## In$_{3}$Al$_{3}$P$_{4}$As$_{2}$ (Cm, monoclinic)
PBEsol+D3 results
directional harmonic mean hole mass ⟨1/m$_{h}$*⟩⁻¹: 0.257 m0

## Ga$_{4}$Se$_{3}$S, isolated sheet, ε$_{biax}$ = +1% in plane
DFT (PBEsol) results
remark: doubtful
directional harmonic mean hole mass ⟨1/m$_{h}$*⟩⁻¹: 2.544 m0

## Li2ZrF6 (P-31m)
DFT (r2SCAN) results
remark: doubtful
directional harmonic mean hole mass ⟨1/m$_{h}$*⟩⁻¹: 2.245 m0

## Ga$_{3}$Al$_{2}$P$_{5}$ (I$\bar{4}$m2, tetragonal), keeping the Ga$_{3}$Al$_{2}$As$_{5}$ lattice
DFT (PBE) results
directional harmonic mean hole mass ⟨1/m$_{h}$*⟩⁻¹: 0.192 m0

## Cu$_{2}$InGaO$_{4}$ (P$\bar{3}$m1, trigonal), uniaxial [0001] strain of -2%
DFT (PBEsol) results
remark: doubtful
directional harmonic mean hole mass ⟨1/m$_{h}$*⟩⁻¹: 2.616 m0

## MoSTe, isolated sheet
DFT (PBEsol) results
directional harmonic mean hole mass ⟨1/m$_{h}$*⟩⁻¹: 5.334 m0

## InAlN$_{2}$ (P3m1, trigonal)
DFT-LDA results
directional harmonic mean hole mass ⟨1/m$_{h}$*⟩⁻¹: 0.448 m0

## InAl$_{3}$N$_{4}$ (Cm, monoclinic), uniaxial [001] strain of +0.5%
DFT (PBEsol) results
remark: doubtful
directional harmonic mean hole mass ⟨1/m$_{h}$*⟩⁻¹: 0.780 m0